{"compound": "PtSTe", "space_group": "P-6m2", "system": "on the lattice of WSTe", "method": "r²SCAN", "density of states within about 0.2 eV of the Fermi energy [states/eV per atom]": 0.583}
{"compound": "Sc₄O₃S₃", "space_group": "#10", "method": "SevenNet-0 (machine-learned potential)", "formation enthalpy [eV atom⁻¹]": -2.48}
{"compound": "GaInSSe", "space_group": "#6", "system": "+1.5% axial strain in the [100] direction", "method": "SevenNet-l3i5+D3(BJ) (machine-learned potential)", "strain energy per atom [meV atom⁻¹]": 1.009, "σ (uniaxial, tension positive) [GPa]": 0.849}
{"compound": "RuTiSr₂O₆", "space_group": "#123", "system": "+1.5% (001) biaxial strain", "method": "PBE", "density of states within about 0.2 eV of the Fermi energy [states/eV per atom]": 0.360, "strain energy per atom [meV atom⁻¹]": 5.489, "average in-plane stress (tensile positive) [GPa]": 4.935}